Relaxed structures from a DFT study of atomic I adsorbed on Ru/Si-terminated CsCl-type RuSi(110) precovered with 7.2 Cl per nm²

They can include metastable forms and reference structures, such as a clean host or a free molecule. Learned potentials proposed many of the starting structures, and made any amorphous part.

A slab (Cl7IRu32Si32), relaxed in rev-vdW-DF2 with the first 32 atoms held:
72
Lattice="10.1525 0 0 -3.3842 9.5719 0 0 0 22.5" pbc="T T F"
Ru 0.846 1.196 6
Si 3.384 1.196 6
Ru 5.922 1.196 6
Si 8.46 1.196 6
Si 0 3.59 6
Ru 2.538 3.59 6
Si 5.076 3.59 6
Ru 7.614 3.59 6
Ru -0.846 5.982 6
Si 1.692 5.982 6
Ru 4.23 5.982 6
Si 6.768 5.982 6
Si -1.692 8.375 6
Ru 0.846 8.375 6
Si 3.384 8.375 6
Ru 5.922 8.375 6
Si 0 0 8.072
Ru 2.538 0 8.072
Si 5.076 0 8.072
Ru 7.614 0 8.072
Ru -0.846 2.393 8.072
Si 1.692 2.393 8.072
Ru 4.23 2.393 8.072
Si 6.768 2.393 8.072
Si -1.692 4.786 8.072
Ru 0.846 4.786 8.072
Si 3.384 4.786 8.072
Ru 5.922 4.786 8.072
Ru -2.538 7.179 8.072
Si 0 7.179 8.072
Ru 2.538 7.179 8.072
Si 5.076 7.179 8.072
Ru 5.923 1.183 10.026
Ru 7.608 3.583 10.028
Ru -0.841 5.991 10.028
Ru 0.858 8.381 10.026
Ru 0.831 1.209 10.074
Si 3.399 1.187 10.136
Ru 2.528 3.606 10.073
Ru 4.249 5.964 10.105
Si 3.386 8.374 10.132
Ru 5.951 8.371 10.107
Si 8.435 1.241 10.234
Si -0.049 3.625 10.206
Si 5.128 3.584 10.202
Si 1.642 5.992 10.233
Si -1.67 8.329 10.202
Si 6.832 5.938 10.26
Ru 2.558 0.024 12.092
Si 5.07 0.004 12.099
Si 1.733 2.364 12.117
Ru 4.216 2.365 12.093
Ru 2.536 7.239 12.103
Ru 4.173 9.551 12.102
Ru -0.86 2.471 12.192
Ru 5.925 4.7 12.19
Ru 0.77 4.77 12.192
Si 5.15 7.127 12.157
Ru -2.455 7.202 12.19
Si 10.12 0.056 12.328
Si 3.32 4.797 12.328
Si 6.852 2.345 12.858
Si 8.343 4.866 12.906
Si 0.073 7.115 12.858
Cl 4.057 7.896 14.123
Cl 3.661 0.999 14.228
Cl 4.433 4.685 14.326
Cl -2.943 8.615 14.325
I 0.701 3.091 14.505
Cl 6.782 1.98 14.937
Cl 0.391 7.302 14.937
Cl 8.062 5.065 15.002

A slab (Cl7IRu32Si32), relaxed in rev-vdW-DF2 with the first 32 atoms held:
72
Lattice="10.1525 0 0 -3.3842 9.5719 0 0 0 22.5" pbc="T T F"
Ru 0.846 1.196 6
Si 3.384 1.196 6
Ru 5.922 1.196 6
Si 8.46 1.196 6
Si 0 3.59 6
Ru 2.538 3.59 6
Si 5.076 3.59 6
Ru 7.614 3.59 6
Ru -0.846 5.982 6
Si 1.692 5.982 6
Ru 4.23 5.982 6
Si 6.768 5.982 6
Si -1.692 8.375 6
Ru 0.846 8.375 6
Si 3.384 8.375 6
Ru 5.922 8.375 6
Si 0 0 8.072
Ru 2.538 0 8.072
Si 5.076 0 8.072
Ru 7.614 0 8.072
Ru -0.846 2.393 8.072
Si 1.692 2.393 8.072
Ru 4.23 2.393 8.072
Si 6.768 2.393 8.072
Si -1.692 4.786 8.072
Ru 0.846 4.786 8.072
Si 3.384 4.786 8.072
Ru 5.922 4.786 8.072
Ru -2.538 7.179 8.072
Si 0 7.179 8.072
Ru 2.538 7.179 8.072
Si 5.076 7.179 8.072
Ru 5.948 1.203 10.038
Ru 0.826 8.364 10.016
Ru 0.793 1.19 10.099
Ru 2.523 3.545 10.082
Ru 7.639 3.582 10.091
Ru 4.231 5.939 10.059
Ru -0.849 5.962 10.073
Si 1.711 6.007 10.124
Ru 5.887 8.354 10.079
Si 3.417 1.164 10.19
Si -0.002 3.592 10.208
Si 5.106 3.558 10.194
Si 6.747 5.956 10.2
Si -1.721 8.38 10.158
Si 3.396 8.449 10.203
Si 8.444 1.208 10.254
Ru 4.251 2.296 12.106
Ru 0.92 4.893 12.101
Si 3.425 4.851 12.138
Si 0.03 7.248 12.079
Ru 2.524 7.241 12.083
Ru 7.547 7.176 12.083
Ru -0.83 9.503 12.103
Ru 7.594 0.032 12.227
Ru -0.809 2.461 12.249
Ru 5.854 4.762 12.171
Si 0.046 0.066 12.34
Si 1.719 2.508 12.349
Si -1.61 4.866 12.388
Si 6.731 2.365 12.513
Si 5.087 7.209 12.476
Si 5.099 0.027 12.875
Cl 2.889 2.536 14.272
Cl -1.855 6.032 14.322
Cl -2.179 9.408 14.276
Cl 6.225 3.534 14.391
Cl 4.806 8.338 14.427
I 1.976 5.873 14.512
Cl -0.731 2.542 14.607
Cl 1.612 9.56 14.98

A slab (Cl7IRu32Si32), relaxed in rev-vdW-DF2 with the first 32 atoms held:
72
Lattice="10.1525 0 0 -3.3842 9.5719 0 0 0 22.5" pbc="T T F"
Ru 0.846 1.196 6
Si 3.384 1.196 6
Ru 5.922 1.196 6
Si 8.46 1.196 6
Si 0 3.59 6
Ru 2.538 3.59 6
Si 5.076 3.59 6
Ru 7.614 3.59 6
Ru -0.846 5.982 6
Si 1.692 5.982 6
Ru 4.23 5.982 6
Si 6.768 5.982 6
Si -1.692 8.375 6
Ru 0.846 8.375 6
Si 3.384 8.375 6
Ru 5.922 8.375 6
Si 0 0 8.072
Ru 2.538 0 8.072
Si 5.076 0 8.072
Ru 7.614 0 8.072
Ru -0.846 2.393 8.072
Si 1.692 2.393 8.072
Ru 4.23 2.393 8.072
Si 6.768 2.393 8.072
Si -1.692 4.786 8.072
Ru 0.846 4.786 8.072
Si 3.384 4.786 8.072
Ru 5.922 4.786 8.072
Ru -2.538 7.179 8.072
Si 0 7.179 8.072
Ru 2.538 7.179 8.072
Si 5.076 7.179 8.072
Ru 0.82 1.16 10.049
Ru 2.533 3.582 9.989
Ru 4.252 6.014 10.028
Ru 5.968 1.196 10.098
Ru 7.654 3.6 10.116
Ru -0.863 6.027 10.102
Ru 0.843 8.413 10.118
Ru 5.917 8.376 10.112
Si 3.341 1.228 10.2
Si 8.489 1.192 10.209
Si 0.044 3.559 10.2
Si 5.034 3.61 10.157
Si 1.726 5.949 10.157
Si 6.759 5.982 10.196
Si -1.707 8.403 10.207
Si 3.387 8.368 10.199
Ru 4.189 2.468 12.084
Ru 0.928 4.774 12.085
Ru 5.86 4.762 12.096
Ru 2.542 7.105 12.099
Si 0.059 0.083 12.215
Ru 2.523 0.089 12.165
Si 6.827 2.304 12.186
Ru -0.755 2.407 12.166
Si 5.014 7.093 12.183
Si -0.117 7.205 12.188
Ru 7.579 7.188 12.207
Ru 4.238 9.552 12.212
Si 8.436 4.829 12.29
Si 1.736 9.56 12.281
Si 3.384 4.78 12.758
Si 1.745 2.469 12.882
Cl 5.855 2.917 14.106
Cl 0.83 6.496 14.098
Cl 4.037 0.04 14.255
Cl -1.297 3.79 14.258
Cl 4.324 9.457 14.556
Cl 3.632 5.128 14.84
I 7.33 7.313 14.855
Cl 1.662 2.339 14.983

A slab (Cl7IRu32Si32), relaxed in rev-vdW-DF2 with the first 32 atoms held:
72
Lattice="10.1525 0 0 -3.3842 9.5719 0 0 0 22.5" pbc="T T F"
Ru 0.846 1.196 6
Si 3.384 1.196 6
Ru 5.922 1.196 6
Si 8.46 1.196 6
Si 0 3.59 6
Ru 2.538 3.59 6
Si 5.076 3.59 6
Ru 7.614 3.59 6
Ru -0.846 5.982 6
Si 1.692 5.982 6
Ru 4.23 5.982 6
Si 6.768 5.982 6
Si -1.692 8.375 6
Ru 0.846 8.375 6
Si 3.384 8.375 6
Ru 5.922 8.375 6
Si 0 0 8.072
Ru 2.538 0 8.072
Si 5.076 0 8.072
Ru 7.614 0 8.072
Ru -0.846 2.393 8.072
Si 1.692 2.393 8.072
Ru 4.23 2.393 8.072
Si 6.768 2.393 8.072
Si -1.692 4.786 8.072
Ru 0.846 4.786 8.072
Si 3.384 4.786 8.072
Ru 5.922 4.786 8.072
Ru -2.538 7.179 8.072
Si 0 7.179 8.072
Ru 2.538 7.179 8.072
Si 5.076 7.179 8.072
Ru 5.933 1.177 10.04
Ru 0.845 8.389 10.032
Ru 0.839 1.202 10.07
Si -0.024 3.582 10.144
Ru 2.558 3.595 10.124
Ru 7.615 3.608 10.07
Ru -0.859 5.97 10.055
Si 3.37 8.368 10.132
Ru 5.942 8.374 10.106
Si 3.425 1.206 10.15
Si 8.416 1.205 10.216
Si 5.145 3.573 10.237
Ru 4.28 5.935 10.179
Si 1.603 6.028 10.191
Si 6.812 5.986 10.216
Si -1.654 8.379 10.194
Ru 2.556 0.116 12.11
Si 1.684 2.359 12.135
Ru 4.369 2.386 12.133
Ru 0.74 4.73 12.148
Si 3.139 4.907 12.131
Ru 2.445 7.254 12.114
Ru 4.169 9.494 12.117
Si 5.045 0.02 12.196
Ru 9.27 2.415 12.152
Si 8.439 4.808 12.241
Si 5.147 7.157 12.178
Ru -2.412 7.258 12.152
Si 10.104 0.06 12.325
Ru 6.024 4.83 12.294
Si 6.84 2.211 12.863
Si 0.054 7.078 12.867
Cl 4.128 4.296 14.033
Cl 3.974 7.717 14.158
Cl 3.789 0.627 14.268
Cl 7.399 5.158 14.349
Cl -3.017 8.712 14.337
I 0.516 3.178 14.522
Cl 6.817 1.993 14.97
Cl 0.101 7.033 14.979

A slab (Cl7IRu32Si32), relaxed in rev-vdW-DF2 with the first 32 atoms held:
72
Lattice="10.1525 0 0 -3.3842 9.5719 0 0 0 22.5" pbc="T T F"
Ru 0.846 1.196 6
Si 3.384 1.196 6
Ru 5.922 1.196 6
Si 8.46 1.196 6
Si 0 3.59 6
Ru 2.538 3.59 6
Si 5.076 3.59 6
Ru 7.614 3.59 6
Ru -0.846 5.982 6
Si 1.692 5.982 6
Ru 4.23 5.982 6
Si 6.768 5.982 6
Si -1.692 8.375 6
Ru 0.846 8.375 6
Si 3.384 8.375 6
Ru 5.922 8.375 6
Si 0 0 8.072
Ru 2.538 0 8.072
Si 5.076 0 8.072
Ru 7.614 0 8.072
Ru -0.846 2.393 8.072
Si 1.692 2.393 8.072
Ru 4.23 2.393 8.072
Si 6.768 2.393 8.072
Si -1.692 4.786 8.072
Ru 0.846 4.786 8.072
Si 3.384 4.786 8.072
Ru 5.922 4.786 8.072
Ru -2.538 7.179 8.072
Si 0 7.179 8.072
Ru 2.538 7.179 8.072
Si 5.076 7.179 8.072
Ru 4.233 5.958 10.038
Ru 5.927 8.399 10.016
Ru 0.866 1.207 10.072
Ru 5.912 1.25 10.099
Ru 2.554 3.571 10.09
Ru 7.624 3.631 10.078
Ru -0.804 5.998 10.059
Si -1.708 8.35 10.124
Ru 0.883 8.406 10.081
Si 3.383 1.199 10.208
Si 8.448 1.224 10.157
Si 0.019 3.619 10.2
Si 6.705 5.948 10.203
Si 1.732 5.966 10.194
Si 3.427 8.358 10.189
Si 5.061 3.602 10.254
Ru 7.686 0.01 12.104
Ru -0.864 2.459 12.082
Si -0.048 7.119 12.139
Ru 2.636 7.196 12.105
Ru 7.552 7.173 12.084
Ru -0.921 9.468 12.101
Si 6.714 9.522 12.079
Ru 4.18 2.339 12.249
Ru 5.888 4.796 12.225
Ru 0.847 4.86 12.172
Si 6.724 2.33 12.339
Si 1.593 9.511 12.348
Si 1.646 2.29 12.389
Si 3.401 4.833 12.512
Si 8.435 4.766 12.477
Si 5.058 7.149 12.873
Cl 7.327 1.311 14.276
Cl 0.469 2.131 14.322
Cl 1.958 8.399 14.271
Cl 7.27 4.655 14.427
Cl 2.13 4.919 14.391
I -1.492 8.146 14.512
Cl 4.132 2.237 14.607
Cl 5.062 7.262 14.977

A slab (Cl7Ru32Si32), relaxed in rev-vdW-DF2 with the first 32 atoms held:
71
Lattice="10.1525 0 0 -3.3842 9.5719 0 0 0 22.5" pbc="T T F"
Ru 0.846 1.196 6
Si 3.384 1.196 6
Ru 5.922 1.196 6
Si 8.46 1.196 6
Si 0 3.59 6
Ru 2.538 3.59 6
Si 5.076 3.59 6
Ru 7.614 3.59 6
Ru -0.846 5.982 6
Si 1.692 5.982 6
Ru 4.23 5.982 6
Si 6.768 5.982 6
Si -1.692 8.375 6
Ru 0.846 8.375 6
Si 3.384 8.375 6
Ru 5.922 8.375 6
Si 0 0 8.072
Ru 2.538 0 8.072
Si 5.076 0 8.072
Ru 7.614 0 8.072
Ru -0.846 2.393 8.072
Si 1.692 2.393 8.072
Ru 4.23 2.393 8.072
Si 6.768 2.393 8.072
Si -1.692 4.786 8.072
Ru 0.846 4.786 8.072
Si 3.384 4.786 8.072
Ru 5.922 4.786 8.072
Ru -2.538 7.179 8.072
Si 0 7.179 8.072
Ru 2.538 7.179 8.072
Si 5.076 7.179 8.072
Ru 2.531 3.583 9.992
Ru 4.258 6.012 10.04
Ru 0.82 1.154 10.06
Ru 5.967 1.203 10.101
Ru 7.654 3.603 10.113
Ru -0.829 6.009 10.081
Ru 0.847 8.422 10.109
Ru 5.886 8.396 10.111
Si 3.333 1.223 10.202
Si 8.488 1.196 10.216
Si 0.046 3.56 10.205
Si 5.035 3.614 10.158
Si 1.725 5.951 10.158
Si 6.771 5.99 10.177
Si -1.711 8.385 10.183
Si 3.381 8.369 10.201
Ru 4.177 2.471 12.082
Ru 0.935 4.771 12.093
Ru 5.868 4.76 12.114
Ru 2.532 7.129 12.094
Ru 7.607 7.163 12.127
Si 0.065 0.065 12.233
Ru 2.523 0.061 12.176
Si 6.833 2.306 12.167
Ru -0.761 2.413 12.172
Si 5.045 7.095 12.201
Si -0.088 7.179 12.209
Ru 4.229 9.554 12.222
Si 8.433 4.811 12.321
Si 1.721 9.567 12.273
Si 3.381 4.805 12.732
Si 1.74 2.446 12.883
Cl 5.819 2.953 14.076
Cl 0.695 6.403 14.163
Cl 4.014 0.006 14.257
Cl 8.836 3.718 14.292
Cl 4.27 9.478 14.579
Cl 3.626 5.204 14.812
Cl 1.698 2.356 14.987
